- Ge2Te3 (P-31m), temperature: 300: r2SCAN+rVV10 (remark: without scattering by electrons) phonon thermal conductivity κ_ph in the direction where it is highest, from the Boltzmann equation with r2SCAN at 300 K 2.40 W m⁻¹ K⁻¹, κ_L along a at 300 K (BTE, r2SCAN) 2.40 W m⁻¹ K⁻¹, BTE-calculated b-direction phonon thermal conductivity κ_ph at 300 K in r2SCAN 2.40 W m⁻¹ K⁻¹, κ_ph ∥ c (300 K, BTE, r2SCAN) 0.95 W m⁻¹ K⁻¹
- DyAl3 (Pm-3m), temperature: 300: r2SCAN meta-GGA (remark: without scattering by electrons; metallic, and in good metals electrons carry most of the heat; the lattice part leaves out scattering by electrons, so may be too high) phonon thermal conductivity κ_ph in the direction where it is highest, from the Boltzmann equation with r2SCAN at 300 K 12.02 W m⁻¹ K⁻¹, isotropic average of the lattice thermal conductivity tensor at 300 K without isotopic disorder (phonon Boltzmann equation, r2SCAN meta-GGA) 12.15 W m⁻¹ K⁻¹, κ_L along a at 300 K (BTE, r2SCAN) 12.02 W m⁻¹ K⁻¹, BTE-calculated b-direction phonon thermal conductivity κ_ph at 300 K in r2SCAN 12.02 W m⁻¹ K⁻¹, κ_ph ∥ c (300 K, BTE, r2SCAN) 12.02 W m⁻¹ K⁻¹